Task: estimate the optB88-vdW//rev-vdW-DF2 result for the ethyl-to-ethylene step CpRu(CO)2Et* → CpRu(CO)2(C2H4)* + H* on Ru(10-15) with a precoverage of 8.9 NH per square nanometre (1.69 nm² cell) (remark: the same calculation in rev-vdW-DF2 missed its lab check on clean surfaces' barriers; it binds differently on the clean surface).
Answer: ΔE_a,app (covered − clean), with gas-phase reference states 1.40 eV

Task: estimate the rev-vdW-DF2 result for the reaction MoO2(acac)2* + H* → MoO2(acac)* + Hacac* on Mo(321) precovered with 7.8 H per nm² (1.67 nm² cell, Hacac: acetylacetone (enol), acac: acetylacetonate) (remark: this method missed its lab check on clean surfaces' barriers; the barrier may be far too high, as the path may not begin at the reactant's lowest pose; the clean surface was searched harder than the layer; DFT didn't follow the whole path; the clean surface's cell may differ in width; the clean surface's value is doubtful; it binds differently on the clean surface).
Answer: ΔE_a,app (covered − clean), with gas-phase reference states 0.49 eV